Computed values

r²SCAN ΔSCF on HSE06 geometries predicts that an O atom (bonded to 2 Si at 1.70 to 1.73 Å and 1 Zr at 2.31 Å; 3.8 Å from the defect's centre; 0.2 Å into the amorphous ZrO2 from the interface) at an O vacancy (charge +2; 3.1 Å into the amorphous SiO2 from the interface) in a stack of amorphous ZrO2 film on amorphous SiO2 (remark: atoms' shifts narrowly missed their lab check; one small model of the interface) has a core-level O 1s binding-energy shift (relative to the mean line inside the amorphous ZrO2 without the defect) of 2.67 eV. r²SCAN with semicore states predicts that an O atom (bonded to 3 In and 1 Zn at 2.09 to 2.32 Å) in amorphous InGaZnO_x (In/Ga/Zn molar ratio 3/2/1) (melt-quench model no. 4, without defects) (remark: such values missed their lab check; a learned potential made the glass; the sign means little, as η is near 1) has a quadrupole coupling C_Q of ¹⁷O of 3.08 MHz. r²SCAN predicts that interstitial Cu atom in the vicinity of the a-Al2O3/a-InGaZn4O7 interface (1.8 Å into the amorphous Al2O3 from interface 1, bonded to 4 O at charge +3, bonded to 4 O at charge +1, Fermi level at the VBM of amorphous InGaZn4O7, against fcc Cu) (remark: one site in one model; not converged with the cell's size; not checked against measurements) has a formation energy (charge +3) of -1.34 eV and a formation energy (charge +2) of -1.54 eV. r²SCAN+rVV10 gives Y,H-codoped polar orthorhombic Hf0.5Zr0.5O2 (Pca2₁) with Y on 3.12% of cation sites and H on 1.56% of anion sites (stress-free, one Zr16Hf15YO63H SQS, homogeneous ferroelectric reversal, oxygen shifting across the cation planes via the Pbcm phase) a mean travel of the anions relative to the cations of 0.702 Å and an effective charge of an anion over its travel of -1.99 e. HSE06 + transition-state theory with r²SCAN prefactors predicts that interstitial H in amorphous InGaZnO4 (cooled at 270 K/ps) (168-atom sample no. 8) (remark: a learned potential made the glass; the activation energy is too high, to judge by measurements) has a log10 of the defect's diffusivity in cm²/s (charge +1, at 100 °C) of -15.8 and a log10 of the defect's diffusivity in cm²/s (charge +1, at 200 °C) of -12.8. HSE gives a defect pair of a nitrogen atom occupying an oxygen lattice site and a titanium atom occupying a hafnium lattice site in o-hafnium dioxide in Pca21 (charge 0, spin 1/2, on the O site with 3 Hf at a mean 2.10 Å, about C1 symmetry, nucleus: O with 3 Hf at 2.11 to 2.21 Å and 1 Ti at 2.28 Å, 2.68 Å from the atom with the most spin) (remark: this charge is never the stable one; the electron may be partly the host's own) a net p spin on the atom (in its PAW sphere) of 0.030 electrons. HSE predicts that a defect pair of a carbon atom occupying an oxygen lattice site and a zinc atom occupying an aluminum lattice site in corundum (aluminium oxide) (charge 0, spin 1/2, about C1 symmetry, nucleus: Al with 5 O at 1.80 to 2.03 Å and 1 C at 2.00 Å, 2.0 Å from the atom with the most spin) (remark: this charge is never the stable one; the isotropic part lacks core polarization) has a principal ²⁷Al hyperfine value (smallest in size) of 12.6 MHz, a principal ²⁷Al hyperfine value (middle in size) of 12.8 MHz and a principal ²⁷Al hyperfine value (largest in size) of 29.6 MHz. DFT-LDA gives In+Lu co-substituted rocksalt AlN (cation-site fractions: 8.33% In, 8.33% Lu) (zero stress, one Al40In4Lu4N48 special quasirandom structure (SQS)) (remark: the same calculation in HSE06 missed its lab check) a calculated band gap (counting any defect levels) of 3.03 eV. r²SCAN + Landauer transport predicts that the H-decorated Σ3(112)/[1-10] STGB in fcc-Ir (interstitial, 1.38 solute atoms/nm²) (remark: this method missed its lab check on pure metals' clean boundaries; may not be converged) has a specific resistance added to the clean boundary's of -0.013 fΩ m², a specific resistance of 0.561 fΩ m², a mean electron reflection probability of 52.8 % and a Landauer conductance per area of 0.9408 ×10¹⁵ S/m². PBEsol ΔSCF on r²SCAN+rVV10 geometries gives a C atom (bonded to 4 C) of intact adsorbed dicobalt hexacarbonyl tert-butylacetylene on pristine Cu(111) (0.67 nm⁻² coverage) (remark: its lab check passed, but had no case like this; partly dissociated, with a bond stretched by over 18%) a core-level C 1s binding energy (from the Fermi level, calibrated to one measured line) of 284.74 eV. r²SCAN+rVV10 predicts that the band of the antisymmetric C-H stretch of CH3 bonded to N (2 modes per cell) at the reacting site after the step SiMe3* → SiMe2* + Me* (earlier: SiMe3(NMe2) dissociates at its bond to NMe2) on bare Ru(0001) (1.0 nm² cell) (remark: the product may have lower forms) has a mean length of the stretching bonds of 1.099 Å and a Cartesian force constant between the bond's two atoms (along the bond) of 28.0 eV/Å². r²SCAN predicts that a palladium interstitial in cuprite (dicopper oxide) has a Bader charge of the Pd atom (defect charge 0) of -0.20 e and a Bader charge of the Pd atom (defect charge -1) of -0.35 e.